Computed values

DFT (r2SCAN) predicts that interstitial H complexed with a S-for-O substitution in zinc oxide ZnO (q = +1) has a Bader charge of one Zn atom 1.9 Å from the defect center of 1.13 e, a Bader charge of one O atom 2.1 Å from the defect center of -1.30 e, a Bader charge of one Zn atom 2.5 Å from the defect center of 1.28 e, an average net Bader charge of 2 zinc atoms at a distance of 2.6 Å from the defect centre of 1.20 e, an average net Bader charge of 4 oxygen atoms at a distance of 3.0 Å from the defect centre of -1.27 e and a Bader charge of one Zn atom 3.3 Å from the defect center of 1.20 e.

DFT (r2SCAN) gives the O self-interstitial complexed with an Al-for-Ga substitution in monoclinic indium gallium zinc oxide InGaZnO4 (No. 10) (row-ordered Ga/Zn, charge state -2) a Bader charge of one Zn atom 4.0 Å from the defect center of 1.35 e and a Bader charge of one O atom 5.2 Å from the defect center of -1.30 e.